Computed values

* In3AlP3Sb in No. 160: vdW-DF2 lowest zone-center optical phonon frequency (negative if imaginary) 33.11 cm^-1
* Li3AuCl4 in R3m: vdW-DF2 electron band mass 0.79 m₀
* B6NP5 in No. 25: DFT-r2SCAN electron band mass 0.36 m₀
* HfPtZn4 in No. 191: DFT (LDA) (remark: doubtful: it includes the strain energy of another functional's geometry) enthalpy of formation -0.4 eV per atom
* NbCoSi in No. 216, +4.5% [111] uniaxial strain: DFT-PBEsol volume 15 A^3/atom
* InGaB2N4 in Amm2, +3.6% uniaxial strain along [010]: PET-OMat-S+D3(BJ) (machine-learned potential) volume 9 A^3/atom
* AgCuAl in No. 40: r2SCAN+SOC volume 14 A^3/atom
* NaZnP in P-6m2: DSH calculated electronic band gap 1.3 eV
* B19 VPt: DFT (LDA) (remark: doubtful: the average over energy may be far from the value at the Fermi level itself, and can even change the other way) density of states N(E) averaged over approximately EF ± 0.2 eV 0.929 states/eV per atom
* In5GaP4As2 in No. 156: PET-MAD-S 1.6 (machine-learned potential) K0 63 GPa
* CaO2 in Immm, -0.75% biaxial strain in the (100) plane: HSE06+BSE binding energy of the first direct exciton 2.140 eV
* ordered Sn0.8Ge0.2Se in No. 79: DFT (LDA) enthalpy of formation -0.4 eV per atom
* Ba2ScAsO6 in Fm-3m: DFT-PBEsol enthalpy of formation -2.7 eV per atom
* Ga5N3As2 in No. 160, under biaxial strain of -1% in the (10-10) plane: DFT-HSE06 volume 15 A^3/atom
* BaSrNCl in No. 160: DFT-HSE06 enthalpy of formation -1.5 eV per atom
* ordered Cd0.625Hg0.375S in No. 156, under biaxial strain of -2% in the (0001) plane: DFT-HSE06 a 4.095 Å, c 27.66 Å, theoretical density 5.872 g cm⁻³, nearest-neighbor distance averaged over all atoms 2.535 Å, minimum first-shell distance around Cd 2.528 Å, longest Cd bond length in the first coordination shell 2.544 Å
* Cu2GeSSe2 in No. 36: DFT-r2SCAN (remark: doubtful) hole effective mass (harmonic mean over directions) 1.022 m₀
* cuprite (red copper oxide), -1.5% [110] uniaxial strain: B3LYP calculated Eg^dir 2.483 eV; vs measured: unstrained Cu2O (Pn-3m): band gap 2.0 eV (bulk)
* Ag3Pt5 in No. 38: DFT-PBEsol (remark: without LO-TO splitting) highest optical phonon frequency at Γ 206 cm^-1
* lithium hexafluorotitanate in No. 162, sheared by +1.12% between the [0001] and [1-100] axes: DD-r2SCANH calculated Eg^dir 10.01 eV
* YNi3Cu2 in No. 191: PBEsol+SOC calculated electronic band gap 0.0 eV
* Sr2Bi2O7 in No. 74, under uniaxial strain of -2.4% in the [001] direction, other dimensions fixed: DFT-HSE06 (remark: without LO-TO splitting) highest optical phonon frequency at Γ 726 cm^-1
* Sc2InBN4 in No. 6: RPA@r2SCAN enthalpy of formation -0.9 eV per atom
* AlBN2 in No. 156, under biaxial strain of +0.5% in the (0001) plane: DFT-PBEsol (remark: without LO-TO splitting) highest optical phonon frequency at Γ 1019 cm^-1
* ditantalum pentoxide in No. 12, under biaxial strain of +2% in the (100) plane: HISS+SOC calculated electronic band gap 5.4 eV; vs measured: unstrained Ta2O5 (phase not stated): band gap 4.0 eV
* CsPbBiF6 in No. 149: DFT-r2SCAN volume 24 A^3/atom
* HfAu3 in No. 139: HISS density of states N(E) averaged over approximately EF ± 0.2 eV 0.364 states/eV per atom, average vF 7.787 10⁵ m/s
* Cd2Be2S3Se in No. 25: DFT-r2SCAN (remark: doubtful) hole effective mass (harmonic mean over directions) 0.472 m₀
* NbWSe2Te2 in No. 187: DFT-HSE06 (remark: doubtful: a missing or small moment may come from starting with too little spin, or none) calculated electronic band gap 0.0 eV
* Ta3WN4 in No. 187: DFT-PBEsol calculated electronic band gap 0.0 eV
* Hf2ZrRh in P4/mmm: DFT (LDA) volume 19 A^3/atom
* CaNi2SiAs in No. 107: DFT-PBEsol c33 184.1 GPa, c44 62.73 GPa, direction-averaged Drude plasma frequency 4.377 eV, basal-plane Drude plasma energy ħω_p 4.121 eV, bare c-axis plasma frequency ωp,c 4.848 eV, direction-averaged ρλ 12.04 10⁻¹⁶ Ω m²